DFT results

r2SCAN+rVV10 run on bare C54-TiSi2(001), surface Ti atom (bonded to 8 Si, and to O of the adsorbate; 0.1 Å above the adsorbate-free surface's top heavy atom) beside intact adsorbed O2, coverage 0.64 per nm² (remark: the thin slab distorts; the surface is metastable, as it has a lower form; at best metastable, as a reacted form is lower) finished: shortest Ti–Si bond = 2.62 Å, longest Ti-Si bond distance = 2.95 Å, surface–adsorbate Ti–O bond length = 1.89 Å